First-principles data

DFT (PBEsol) run on Ru3CdSiGe [I4/mmm, no. 139], lattice fixed to that of Ru3ZnSiGe finished: softest optical mode frequency at q = 0 (negative if unstable) = 49.68 cm⁻¹